compound	case	functional	remark	shortest Si–Si bond length [Å]	max. Si-Si bond distance [Å]	distance from surface Si to the bonded O atom of the adsorbate [Å]
Si(100)-p(2×2) (clean, buckled dimers)	surface Si atom (bonded to 3 Si, and to O of the adsorbate; 0.3 Å below the adsorbate-free surface's top heavy atom) beside reacted SiMe3(OH) (split into C3H9Si (on Si) and OH (on Si)), 0.85 nm⁻² coverage	r2SCAN+rVV10	other products may be lower	2.37	2.41	1.66